{"formula": "orthorhombic RuCo3Ni2", "sg": "Amm2, No. 38", "xc": "DFT-PBEsol", "total magnetic moment per atom [μB/atom]": 0.95}
{"formula": "tetragonal WCoCu", "sg": "I4mm, No. 107", "xc": "DFT-PBEsol", "formation energy [eV atom⁻¹]": 0.22}
{"formula": "orthorhombic Li2LaNi", "sg": "Cmcm, No. 63", "case": "on the lattice of Mg2LaNi", "xc": "BEEF-vdW", "calculated Eg [eV]": 0.00}
{"formula": "monoclinic Zn4In2AsPN8", "sg": "Pm, No. 6", "xc": "DFT-PBEsol", "volume [Å^3/atom]": 11.9}
{"formula": "TaNbAsSb", "sg": "Cm", "xc": "DFT-PBEsol", "volume [Å^3/atom]": 18.9}
{"formula": "CsCdCoH6", "sg": "P312", "case": "at 12 GPa", "xc": "DFT-PBEsol", "volume [Å^3/atom]": 10.6}
{"formula": "monoclinic Co2CuAl4", "sg": "C2/m, No. 12", "xc": "PBEsol+DMFT", "highest long-lived on-site d-electron moment in the paramagnetic (PM) phase [μ_B]": 0.332, "largest instantaneous d-shell moment m_inst [μ_B]": 1.392, "mass enhancement factor": 1.498}
{"formula": "orthorhombic CoPd3", "sg": "Pmmn, No. 59", "case": "on the lattice of CoNi3", "xc": "DFT (r2SCAN)", "total magnetic moment per atom [μB/atom]": 0.76, "experiment": "unstrained CoPd3 (phase not stated): saturation moment per atom = 0.84 μB"}